Simulation summary

## amorphous SiO2 with 4.1 F per nm², ligand transfer F* + SiCl4 → Cl* + SiFCl3, which hands Cl to a top Si atom (originally bonded to 3 O and 1 F), 1.45 nm² cell
transition-state theory on ωB97M-V//r²SCAN+rVV10 results
remark: r2SCAN+rVV10 missed its lab check on barriers; one patch of a glass that a learned potential made
log10(rate/s⁻¹) per free site, from the gas at 1 Torr and 150 °C: -18.8
log10(rate/s⁻¹) per free site, from the gas at 1 Torr and 250 °C: -15.0
log10(rate/s⁻¹) per free site, from the gas at 1 Torr and 350 °C: -12.4
log10 k (k in s⁻¹) at 150 °C, starting from the adsorbed state: -13.9
log10 k (k in s⁻¹) at 250 °C, starting from the adsorbed state: -9.0
log10 k (k in s⁻¹) at 350 °C, starting from the adsorbed state: -5.7

## Si(110), with one H on each top Si atom, etch step (*Si)(*SiH)2SiBr + HF(g) → (*Si)(*SiH)SiBrF + *SiH2 (HF breaking the Si-Si chain bond), 1.25 nm² cell
transition-state theory on RPBE//r²SCAN+rVV10 results
remark: r2SCAN+rVV10 missed its lab check on barriers
log10(r/s⁻¹) for barrier crossing per vacant site from the gas at 1 Torr and 25 °C: -35.0
log10(r/s⁻¹) for barrier crossing per vacant site from the gas at 1 Torr and 250 °C: -18.7
log10(r/s⁻¹) for barrier crossing per vacant site from the gas at 1 Torr and 600 °C: -9.9